First-principles data

At the transition-state theory on r2SCAN+rVV10 level, Mg_1 on W(110) (remark: this method missed its lab check on barriers) shows a rate per path of hopping in the easiest direction (25 °C) of 2e+08 s⁻¹, a rate per path of hopping in the easiest direction (100 °C) of 1.4e+09 s⁻¹, a rate per path of hopping in the easiest direction (250 °C) of 1.3e+10 s⁻¹ and a rate per path of hopping in the easiest direction (400 °C) of 4.4e+10 s⁻¹.

According to r2SCAN molecular dynamics, the recoil ejection of TiF from the surface of initially clean TiN(100) surface with F added to a coverage of 1.4 × 10¹⁴ cm⁻² (8.762 eV of recoil energy imparted along the outward normal to the entire TiF moiety, attached via 5 Ti–N bonds with its Ti lying 1.83 Å beneath the topmost atom, 0.71 nm² simulation cell, 0 K, single run) has a magnetic moment within the TiF's atomic spheres (at 10.25 fs) of 0.00 μB, a magnetic moment within the TiF's atomic spheres (at 22 fs) of 0.68 μB, a magnetic moment within the TiF's atomic spheres (at 35.47 fs) of 1.25 μB, a magnetic moment within the TiF's atomic spheres (at 51.57 fs) of 1.62 μB, a magnetic moment within the TiF's atomic spheres (at 74.03 fs) of 1.83 μB and a magnetic moment within the TiF's atomic spheres (at 104.9 fs) of 1.95 μB.

At the r2SCAN with half a core hole level, an O atom (neighbours In at 2.11 Å (which has 5 O), In at 2.17 Å (5 O), In at 2.17 Å (6 O), In at 2.18 Å (6 O)) in non-crystalline In–Ga–Zn oxide with [In]:[Ga]:[Zn] = 10:1:1 (undefected host, quenched structure no. 6, broadening width 1 eV, energies corrected to reproduce the experimental peak in ZnO) (remark: not checked against measurements; a learned potential made the glass) shows a peak cross-section of the O K-edge absorption (1st of 4 peaks) of 1.08 Mb, a peak cross-section of the O K-edge absorption (2nd of 4 peaks) of 0.88 Mb, a peak cross-section of the O K-edge absorption (3rd of 4 peaks) of 0.90 Mb and a peak cross-section of the O K-edge absorption (4th of 4 peaks) of 0.40 Mb.

At the optB88-vdW//rev-vdW-DF2 level, the CoH* → Co* + H* step on the (110) surface of CoSi2 with mixed Co/Si termination (remark: the same calculation in rev-vdW-DF2 missed its lab check) shows an activation barrier from the adsorbed reactant of 0.31 eV.

According to LAK on r2SCAN geometries, a Ga atom (with a share of the trapped electrons; neighbours O at 1.93, 1.94 and 1.94 Å; nearest metal Ga at 2.42 Å; 5.1 Å from the defect) at an O vacancy holding one H (charge -1; as H on metal; the missing O was bonded to 2 Ga; nearest metals Ga at 1.9 Å, Ga at 2.3 Å, Zn at 2.6 Å, Ga at 2.9 Å and Zn at 3.0 Å) in non-crystalline In–Ga–Zn oxide with [In]:[Ga]:[Zn] = 1:4:1 (remark: such values missed their lab check; a learned potential made the glass; metals trap two of the electrons, and in HSE06 such forms are almost never as stable as charge +1; the sign means little, as η is near 1) has a quadrupole coupling C_Q of ⁷¹Ga of -32.0 MHz and a field-gradient asymmetry η of 0.94.

According to HSE06, Mn on Si's site in Si2N2O (Cmc21) (charge +1, spin 1, about C1 symmetry, nucleus: O with 1 Si at 1.66 Å and 1 Mn at 1.68 Å, 1.68 Å from the atom with the most spin) has a principal ¹⁷O hyperfine value (smallest in size) of -4.17 MHz, a principal ¹⁷O hyperfine value (middle in size) of 6.66 MHz, a principal ¹⁷O hyperfine value (largest in size) of -7.67 MHz and a core-polarization part of the isotropic ¹⁷O hyperfine coupling of 0.14 MHz.

At the HSE06 on r2SCAN geometries level, an O atom (bonded to 3 Ga; 2.89 Å from the defect) (the lower in coupling of 2 such) at an O vacancy holding one H (charge +1; as H on metal; the missing O was bonded to 3 Ga; nearest metals Ga at 1.7 Å, Ga at 1.9 Å, Ga at 2.8 Å, Ga at 2.9 Å and Ga at 3.2 Å) in Ga2O3 with an amorphous structure (remark: such values missed their lab check; a learned potential made the glass) shows a quadrupole coupling C_Q of ¹⁷O of 5.16 MHz.

At the r2SCAN on HSE06 geometries level, an Al_Hf-Ta_Hf pair in hafnium oxide (Pca21) (-1 charge state, S = 1/2, symmetry close to C1) (remark: the electron may be partly the host's own) shows a net spin on all the Al atoms of 0.00 electrons, a net spin on all the Hf atoms of 0.08 electrons, a net spin on all the O atoms of 0.23 electrons and a net spin on all the Ta atoms of 0.68 electrons.

At the r2SCAN with semicore states level, a Zn atom (bonded to 3 O at 1.85 to 1.96 Å) in non-crystalline In–Ga–Zn oxide with [In]:[Ga]:[Zn] = 2:3:1 (quenched structure 3, no defects) (remark: such values missed their lab check; a learned potential made the glass) shows a quadrupole coupling C_Q of ⁶⁷Zn of 50.1 MHz.

According to r2SCAN+rVV10, the reaction O-H* + O-AlMeCl* → (O)2AlCl* + CH4 (later ligand exchange; following O-H* + AlMe2Cl → O-AlMeCl* + CH4; the grafted Al is bonded to one O and two OH of the surface) on amorphous Ta2O5 with an areal OH density of 4.7 groups/nm² (1.27 nm² surface cell) (remark: not checked against measurements; one patch of a glass that a learned potential made) has a reaction energy (to the separated products) of -0.24 eV, a reaction energy (to the separated products, at the best site found) of -0.49 eV, a reaction energy (to the adsorbed products, before desorption) of -0.45 eV and a desorption energy of the gaseous product of 0.21 eV.

According to G₀W₀@r2SCAN + r2SCAN relaxation energies, Ag on Ce's site in ceria (CeO2) (Fm-3m) (remark: less sure for a partly filled d or f shell; r2SCAN misplaces the host's 4f levels; a charge may not be stable; the host's gap may be too narrow; not converged with the cell's size; not checked against measurements) has a transition level above valence band (-1/-2) of 1.84 eV and a transition level above valence band (-2/-3) of 1.83 eV.

At the DD-r2SCAN level, a Sb_N center in aluminum nitride (total magnetization (μB): 0 for q = +6, 1 for q = +5) (remark: one charge is never the lowest (negative U); an unsure charge correction) shows a mass-weighted displacement ΔQ between the charge states (+6/+5) of 2.96 amu^½ Å and a largest displacement of an atom between the charge states (+6/+5) of 0.22 Å.

At the r2SCAN+rVV10//rev-vdW-DF2 level, the reaction MoBr2* + H* → MoBr* + HBr* on Si-terminated Mo5Si3(110) (remark: this method puts whole depositions too far uphill) shows a reaction energy (each species adsorbed separately) of 2.69 eV.

At the TASK on r2SCAN geometries level, SiGe (F-43m) with O on 3.12% of the Ge sites (7.3×10²⁰ cm⁻³) (ordered alloy, periodic array of neutral dopants, at the undoped r2SCAN lattice, site symmetry mm2, no spin-orbit coupling) (remark: not checked against measurements) shows a dopant scattering potential for electrons (rms matrix element times cell volume, between states 0.57 Å⁻¹ apart and 0.04 eV from the band edge) of 22 eV Å³.

According to ωB97M-V/SMD//B3LYP-D4, the second transition state in the aqueous cleavage of the Si-Si bond of Si(OH)2-Si on an edge of a ten-atom cage cut from silicon and capped with H, as on a (100) face (a cluster model of silicon) by OH⁻ with N(CH3)4⁺ (3 further explicit waters, etchant at 1 mol/L, its parts already together, associative path; at this point: Si-Si breaks) has a Si-Si Wiberg bond order (bond to the leaving group) of 0.54, an intrinsic atomic orbital charge on the central Si of 1.34 e and an intrinsic atomic orbital charge on the leaving Si of -0.24 e.

According to r2SCAN, cleavage fracture on (111) planes in indium phosphide (F-43m) (cleavage between adjacent In and P planes spaced 2.56 Å apart) has a traction (at a rigid opening of 1.4 Å) of 10.8 GPa, a traction (at a rigid opening of 1.9 Å) of 5.68 GPa, a traction (at a rigid opening of 2.6 Å) of 2.15 GPa and a traction (at a rigid opening of 3.6 Å) of 0.38 GPa.